{"compound": "Ca2LaTaO6", "space_group": "C2/m", "method": "PBEsol", "conduction-band effective mass [mₑ]": 0.78}
{"compound": "MgHfAu2", "space_group": "Fm-3m, cubic", "system": "using the MgHfPd2 cell parameters", "method": "PBEsol", "min. optical phonon freq. at Γ (imag. as negative) [1/cm]": 88.74}
{"compound": "TaSi2C3", "space_group": "P3m1", "system": "+2% uniaxial strain along [0001]", "method": "HSE06", "remark": "without LO-TO splitting", "maximum zone-center phonon frequency (no LO-TO splitting) [1/cm]": 787}
{"compound": "Cs2MoOF5", "space_group": "I4mm, tetragonal", "system": "biaxial ε∥ = -3.6%, (001) plane", "method": "HSE06", "min. optical phonon freq. at Γ (imag. as negative) [1/cm]": 33.01}